Simulation summary

Compound; Functional; Remark; Work of separation [J/m²]
Ta2C(0001) [P-3m1] on ZnGeAs2(110) [I-42d]; r2SCAN+rVV10; this method failed a lab check: work of separation; 3.24